{"compound": "trigonal LaHfSbO6", "space_group": "P312", "method": "SevenNet-l3i5 (machine-learned potential)", "E_form [eV atom⁻¹]": -2.76}
{"compound": "monoclinic Ba2ZnAsBi", "space_group": "P2_1/m", "method": "HSE06", "E_form [eV atom⁻¹]": -1.00}
{"compound": "Ti2N2O", "space_group": "Cmc21", "method": "SevenNet-l3i5 (machine-learned potential)", "E_form [eV atom⁻¹]": -1.86}
{"compound": "trigonal AuAg2In", "space_group": "P-3m1", "method": "PBEsol", "E_form [eV atom⁻¹]": 0.01}